Calculated properties

1. zinc-blende GaP (#216), (S_P + N_P) complex, defect charge +1, Cs point symmetry: r2SCAN meta-GGA mean distance from N to 4 Ga neighbours (for the defect's N, 64-site cell, one k-point) 2.065 Å, net spin moment 0 μB
2. CCHCHCO* fragmentation step giving CHCHC* + CO* on an Pt(111) slab: harmonic transition-state theory on RPBE//rev-vdW-DF2 log10 of the forward rate constant in s⁻¹ (200 °C) 2.6, log10 of the forward rate constant in s⁻¹ (300 °C) 4.4, log10 of the forward rate constant in s⁻¹ (400 °C) 5.7, log10 of the backward rate constant in s⁻¹ (300 °C, per site at unit coverages) 2.4